Simulation summary

* NaSbO₂ (C2/c): LDA hole eff. mass (directional harmonic avg.) 1.052 m_0
* Mg₂CdC₃N₆ (C2/m): LDA hole eff. mass (directional harmonic avg.) 0.988 m_0
* Bi₂SbAsS₄I₄ (Pm): PBE+D3(BJ) (remark: doubtful) hole eff. mass (directional harmonic avg.) 0.882 m_0
* Na6B2Se5S (P1): r²SCAN (remark: doubtful) hole eff. mass (directional harmonic avg.) 1.588 m_0
* Y₂LuScTa₄O₁₆ (C2): PBE hole eff. mass (directional harmonic avg.) 2.025 m_0
* SnGe2O6 (C2): PBE (remark: doubtful) hole eff. mass (directional harmonic avg.) 2.158 m_0
* K₃MgCd₂F₉ (potassium magnesium cadmium fluoride) (P3̄m1): r²SCAN (remark: doubtful) hole eff. mass (directional harmonic avg.) 2.141 m_0
* zinc blende MgTe: GLLB-SC hole eff. mass (directional harmonic avg.) 0.503 m_0